First-principles data

HgBaCsSb [F-43m] by HSE -> theoretical minimum vertical band gap 1.534 eV
InLaCN2O2 [P3m1] by r²SCAN+rVV10 (remark: doubtful) -> hole eff. mass (directional harmonic avg.) 1.768 m₀
Na2MgSiSe4 [I-42m], on the lattice of Na2CdSiSe4 by N12 -> ε(0) 13.5
MoP [P-6m2] by GGA-PBEsol -> density of states within about 0.2 eV of the Fermi energy 0.387 states/eV per atom, average electron speed at the Fermi level 6.276 10⁵ m/s, unscreened plasma energy averaged over polarisation directions 5.547 eV, ħω_p,ab 5.246 eV, free-carrier plasma energy in the c direction 6.106 eV, orientation-averaged ρλ product 11.05 10⁻¹⁶ Ω m²